Computed values

When a substitutional As impurity at the Zr site in m-ZrO₂ (total magnetic moment 1 μB for q = 0 and 0 μB for q = -1) is calculated with DD-r2SCAN (remark: one charge is never the lowest (negative U); such values missed their lab check), the full width at half maximum of the emission band at 0 K for electron capture at charge 0 is 0.64 eV.

When B on Si's site next to O on N's site in β-Si3N4 (P63/m) (on the N site with 3 Si neighbours at a mean 1.74 Å, net spin 1 μB at charge -1 and 0 μB at charge -2, in a metastable form at charge -1) is calculated with HISS (remark: one charge is never the lowest (negative U); the pair isn't bound at some charges; such values missed their lab check), the photoluminescence linewidth at 0 K for recombination of a valence-band hole with the defect in charge state -2 is 0.82 eV.

When a pair made of a N monovacancy and a substitutional S impurity at the N site in wurtzite GaN (total magnetic moment 0 μB for q = +2 and 1 μB for q = +1) is calculated with HISS (remark: the pair isn't bound at some charges; such values missed their lab check), the photoluminescence linewidth at 0 K for recombination of a valence-band hole with the defect in charge state +1 is 0.41 eV.

We ran r²SCAN on a substitutional W impurity at the Hf site in HfO₂ (Pca2₁, orthorhombic) (total magnetic moment 2 μB for q = -2 and 1 μB for q = -3) (remark: one charge is never the lowest (negative U); such values missed their lab check) and found that its photoluminescence linewidth at 0 K for recombination of a valence-band hole with the defect in charge state -3 is 0.41 eV.